Calculated properties

Calculations on an O atom (neighbours Ga at 1.83 Å (which has 5 O), In at 2.11 Å (6 O), In at 2.13 Å (5 O)) in underdense amorphous InGaZnO$_{4}$ of density 5.53 g/cm³ (defect-free, quenched sample 2, 1 eV broadening, energy scale calibrated to ZnO's measured peak) with r2SCAN with a full core hole (remark: not checked against measurements; a learned potential made the glass) yield a σ$_{peak}$ (O K-edge absorption, 1st of 4 peaks) of 1.09 Mb, an O K-edge absorption cross section at the 2nd of 4 peaks of 0.64 Mb, an O K-edge absorption cross section at the 3rd of 4 peaks of 0.76 Mb and an O K-edge absorption cross section at the 4th of 4 peaks of 0.37 Mb.
Calculations on an O atom (neighbours Zn at 1.89 Å (which has 4 O), Zn at 1.96 Å (4 O), In at 2.05 Å (6 O)) in amorphous oxide with a metal composition of In:Ga:Zn = 1:3:6 (defect-free, quenched sample 4, 1 eV broadening, energy scale calibrated to ZnO's measured peak) with r2SCAN with a full core hole (remark: not checked against measurements; a learned potential made the glass) yield a σ$_{peak}$ (O K-edge absorption, 1st of 3 peaks) of 0.94 Mb, an O K-edge absorption cross section at the 2nd of 3 peaks of 0.88 Mb and an O K-edge absorption cross section at the 3rd of 3 peaks of 0.43 Mb.
Calculations on an O atom (neighbours In at 2.06 Å (which has 6 O), In at 2.11 Å (6 O), In at 2.17 Å (5 O)) in amorphous-phase In$_{2}$O$_{3}$ (defect-free, quenched sample 3, 1 eV broadening, energy scale calibrated to ZnO's measured peak) with r2SCAN with a full core hole (remark: not checked against measurements; a learned potential made the glass) yield a σ$_{peak}$ (O K-edge absorption, 1st of 3 peaks) of 1.03 Mb, an O K-edge absorption cross section at the 2nd of 3 peaks of 0.63 Mb and an O K-edge absorption cross section at the 3rd of 3 peaks of 0.68 Mb.
Calculations on an O atom (neighbours Zn at 2.00 Å (which has 4 O), Zn at 2.06 Å (4 O), In at 2.16 Å (6 O), In at 2.32 Å (5 O)) in In-Zn-O in the amorphous phase (In:Zn at. ratio 1:1) (defect-free, quenched sample 2, 1 eV broadening, energy scale calibrated to ZnO's measured peak) with r2SCAN with half a core hole (remark: not checked against measurements; a learned potential made the glass) yield a σ$_{peak}$ (O K-edge absorption, 1st of 3 peaks) of 1.02 Mb, an O K-edge absorption cross section at the 2nd of 3 peaks of 1.23 Mb and an O K-edge absorption cross section at the 3rd of 3 peaks of 0.78 Mb.
With LAK with a full core hole on r2SCAN geometries, we obtain for an O atom (neighbours Ga at 1.85 Å (which has 4 O), Ga at 1.89 Å (4 O), Ga at 2.05 Å (5 O); 3.57 Å from the defect) at an O vacancy (charge 0; the missing O was bonded to 2 Ga; nearest metals Ga at 1.3 Å, Ga at 1.6 Å, Ga at 3.0 Å, Ga at 3.5 Å and Ga at 3.7 Å) in amorphous-phase Ga$_{2}$O$_{3}$ (1 eV broadening, energy scale calibrated to ZnO's measured peak) (remark: not checked against measurements; a learned potential made the glass; includes a lasting rearrangement of the glass) a σ$_{peak}$ (O K-edge absorption, 1st of 4 peaks) of 1.16 Mb, an O K-edge absorption cross section at the 2nd of 4 peaks of 0.86 Mb, an O K-edge absorption cross section at the 3rd of 4 peaks of 0.90 Mb and an O K-edge absorption cross section at the 4th of 4 peaks of 0.34 Mb.
With LAK with a full core hole on r2SCAN geometries, we obtain for an O atom (neighbours Ga at 1.82 Å (which has 4 O), In at 2.04 Å (4 O), In at 2.16 Å (5 O)) in In-Ga-O in the amorphous phase (In:Ga at. ratio 1:1) (defect-free, quenched sample 2, rearranged to a lower form, 1 eV broadening, energy scale calibrated to ZnO's measured peak) (remark: not checked against measurements; a learned potential made the glass) a σ$_{peak}$ (O K-edge absorption, 1st of 3 peaks) of 0.99 Mb, an O K-edge absorption cross section at the 2nd of 3 peaks of 0.82 Mb and an O K-edge absorption cross section at the 3rd of 3 peaks of 0.39 Mb.
With LAK with a full core hole on r2SCAN geometries, we obtain for an O atom (neighbours Ga at 1.86 Å (which has 4 O), Zn at 1.99 Å (4 O), Zn at 2.05 Å (4 O), Zn at 2.14 Å (4 O)) in amorphous In-Ga-Zn oxide (In:Ga:Zn = 5:1:6) (defect-free, quenched sample 3, 1 eV broadening, energy scale calibrated to ZnO's measured peak) (remark: not checked against measurements; a learned potential made the glass) an O K-edge peak absorption cross section (single peak) of 1.54 Mb.
With r2SCAN with a full core hole, we obtain for an O atom (of a hydroxyl; neighbours In at 2.21 Å (which has 6 O), In at 2.21 Å (5 O), In at 2.21 Å (6 O); H at 0.999 Å; 1.0 Å from the defect) at interstitial H (charge +1; as a hydroxyl; nearest metals Ga at 2.4 Å, In at 2.6 Å, In at 2.6 Å, Zn at 2.7 Å and In at 2.8 Å) in amorphous oxide with a metal composition of In:Ga:Zn = 3:1:2 (1 eV broadening, energy scale calibrated to ZnO's measured peak) (remark: not checked against measurements; a learned potential made the glass) a σ$_{peak}$ (O K-edge absorption, 1st of 2 peaks) of 0.69 Mb and an O K-edge absorption cross section at the 2nd of 2 peaks of 1.66 Mb.
With LAK with a full core hole on r2SCAN geometries, we obtain for an O atom (neighbours Ga at 1.80 Å (which has 4 O), Zn at 1.87 Å (4 O), In at 2.14 Å (6 O)) in amorphous oxide with a metal composition of In:Ga:Zn = 1:1:2 (defect-free, quenched sample 4, 1 eV broadening, energy scale calibrated to ZnO's measured peak) (remark: not checked against measurements; a learned potential made the glass) a σ$_{peak}$ (O K-edge absorption, 1st of 4 peaks) of 1.05 Mb, an O K-edge absorption cross section at the 2nd of 4 peaks of 0.73 Mb, an O K-edge absorption cross section at the 3rd of 4 peaks of 0.73 Mb and an O K-edge absorption cross section at the 4th of 4 peaks of 0.32 Mb.
With r2SCAN with a full core hole, we obtain for an O atom (neighbours Zn at 2.00 Å (which has 5 O), Zn at 2.03 Å (4 O), In at 2.11 Å (5 O), In at 2.19 Å (5 O)) in amorphous In-Ga-Zn oxide (In:Ga:Zn = 2:1:1) (defect-free, quenched sample 4, 1 eV broadening, energy scale calibrated to ZnO's measured peak) (remark: not checked against measurements; a learned potential made the glass) a σ$_{peak}$ (O K-edge absorption, 1st of 4 peaks) of 0.82 Mb, an O K-edge absorption cross section at the 2nd of 4 peaks of 0.76 Mb, an O K-edge absorption cross section at the 3rd of 4 peaks of 0.74 Mb and an O K-edge absorption cross section at the 4th of 4 peaks of 0.45 Mb.
With LAK with a full core hole on r2SCAN geometries, we obtain for an O atom (neighbours Ga at 1.81 Å (which has 4 O), Zn at 2.01 Å (4 O), In at 2.17 Å (6 O)) in amorphous oxide with a metal composition of In:Ga:Zn = 1:3:2 (defect-free, quenched sample 1, 1 eV broadening, energy scale calibrated to ZnO's measured peak) (remark: not checked against measurements; a learned potential made the glass) a σ$_{peak}$ (O K-edge absorption, 1st of 4 peaks) of 1.04 Mb, an O K-edge absorption cross section at the 2nd of 4 peaks of 0.53 Mb, an O K-edge absorption cross section at the 3rd of 4 peaks of 0.80 Mb and an O K-edge absorption cross section at the 4th of 4 peaks of 0.52 Mb.
Calculations on an O atom (neighbours Ga at 1.87 Å (which has 5 O), In at 2.18 Å (5 O), In at 2.25 Å (6 O), In at 2.30 Å (5 O)) in amorphous oxide with a metal composition of In:Ga:Zn = 3:1:1 (defect-free, quenched sample 3, 1 eV broadening, energy scale calibrated to ZnO's measured peak) with r2SCAN with half a core hole (remark: not checked against measurements; a learned potential made the glass) yield a σ$_{peak}$ (O K-edge absorption, 1st of 3 peaks) of 1.10 Mb, an O K-edge absorption cross section at the 2nd of 3 peaks of 1.16 Mb and an O K-edge absorption cross section at the 3rd of 3 peaks of 0.40 Mb.